First-principles data

MoC (space group P-6m2, #187), vacancy-assisted La migration, on Mo's site, paired with a vacancy of Mo, rich limits set by the pure elements or spontaneous vacancies, ignoring other compounds by PBEsol on r2SCAN geometries (remark: the same calculation in r2SCAN missed its lab check; diffusion in real samples may be far faster) → activation energy of diffusion with equilibrium vacancies (Mo-rich) 8.05 eV, activation energy of diffusion with equilibrium vacancies (C-rich) 7.60 eV